Computed values

Gd₂Fe₁₂P₇ [No. 6] | r2SCAN meta-GGA | electrons per atom (filled shells, Gd 5d) 2.6 | band centre from the Fermi level (filled shells, Gd 5d) -3.64 eV | electrons per atom (filled shells, Gd 4f) 7.1 | band centre from the Fermi level (filled shells, Gd 4f) -4.89 eV | electrons per atom (filled shells, Fe 3d) 6.8 | band centre from the Fermi level (filled shells, Fe 3d) -2.87 eV
Ba₂CaIn₂P₄ [No. 12] | r²SCAN+rVV10 | shear modulus 28.0 GPa | Young's modulus 70.5 GPa | Poisson ratio 0.26 | density 4.60 g/cm³ | hydrostatic bulk modulus 48.1 GPa | universal anisotropy index 0.34
YSc₃Fe [No. 221] | r2SCAN meta-GGA | log moment slope with log volume 6.60 | hydrostatic bulk modulus 55.3 GPa
Ca2WO5 [C2] | r2SCAN meta-GGA | elastic constant (C46) -1.2 GPa